Computed values

## reactant complex of the gas-phase ligand exchange Al(CH3)2Cl + Si(CH3)3(N(CH3)2) → Al(N(CH3)2)(CH3)Cl + Si(CH3)4, in the singlet electronic state
ωB97X-D3(BJ) results
Si-C distance (bond that the reaction forms): 4.09 Å
Si-C Mayer bond order (bond that the reaction forms): 0.00

## second transition state in the aqueous cleavage of the Si-C bond of SiF3-C2H5 (a cluster model of a low-k film, as made or after a plasma) by HF2⁻, 3 further explicit waters, etchant at 1 mol/L, associative path; at this point: Si-F forms and H transfer
B3LYP-D4/C-PCM results
Si-C distance (bond to the leaving group): 1.888 Å
magnitude of the imaginary frequency: 219 cm-1
Si-F distance (forming bond): 2.218 Å
angle between the forming bond and the bond to the leaving group: 178 degrees

## transition state of the gas-phase ligand exchange Ru(C2H5)Cp(CO)2 + SiH2I2 → RuCpI(CO)2 + SiH2ICH2CH3, reaction path with 2S+1 = 1
ωB97X-D3(BJ) results
Si-C distance (forming bond): 2.00 Å
Si-C Mayer bond order (forming bond): 0.83